Calculated properties

When p-type transport in tetragonal Zr₂Pd₂AlBi (#122) is calculated with r2SCAN+SOC (remark: The undoped crystal's own electrons and holes change the coefficient by 10 μV/K or more up to 10¹⁹ per cm³ at 600 K and up to 10²⁰ at 900 K, and the second set's often at heavier doping and lower temperature too. Those values, of which some even have their sign reversed, hang on the gap, and on giving electrons and holes the same relaxation time. HSE06 gives these bands a gap of 0.68 eV), the absolute Seebeck coefficient S(T = 900 K) at doping level N = 1e+18 cm⁻³ is -191 μV K⁻¹, the absolute Seebeck coefficient S(T = 900 K) at doping level N = 1e+19 cm⁻³ is -27 μV K⁻¹, the absolute Seebeck coefficient S(T = 900 K) at doping level N = 1e+20 cm⁻³ is 358 μV K⁻¹ and the absolute Seebeck coefficient S(T = 900 K) at doping level N = 1e+21 cm⁻³ is 198 μV K⁻¹. When holes in Sc3AlO6 (R-3) is calculated with HSE06+SOC, the absolute Seebeck coefficient S(T = 900 K) at doping level N = 1e+18 cm⁻³ is 842 μV K⁻¹, the absolute Seebeck coefficient S(T = 900 K) at doping level N = 1e+19 cm⁻³ is 644 μV K⁻¹, the absolute Seebeck coefficient S(T = 900 K) at doping level N = 1e+20 cm⁻³ is 446 μV K⁻¹ and the absolute Seebeck coefficient S(T = 900 K) at doping level N = 1e+21 cm⁻³ is 248 μV K⁻¹. When holes in HgBeSe2 (I-42d) is calculated with HSE06+SOC, the absolute Seebeck coefficient S(T = 900 K) at doping level N = 1e+18 cm⁻³ is 675 μV K⁻¹, the absolute Seebeck coefficient S(T = 900 K) at doping level N = 1e+19 cm⁻³ is 477 μV K⁻¹, the absolute Seebeck coefficient S(T = 900 K) at doping level N = 1e+20 cm⁻³ is 286 μV K⁻¹ and the absolute Seebeck coefficient S(T = 900 K) at doping level N = 1e+21 cm⁻³ is 127 μV K⁻¹. We ran r2SCAN+SOC on holes in BiSc(BO3)2 (R-3) and found that its absolute Seebeck coefficient S(T = 900 K) at doping level N = 1e+18 cm⁻³ is 831 μV K⁻¹, its absolute Seebeck coefficient S(T = 900 K) at doping level N = 1e+19 cm⁻³ is 632 μV K⁻¹, its absolute Seebeck coefficient S(T = 900 K) at doping level N = 1e+20 cm⁻³ is 434 μV K⁻¹ and its absolute Seebeck coefficient S(T = 900 K) at doping level N = 1e+21 cm⁻³ is 235 μV K⁻¹.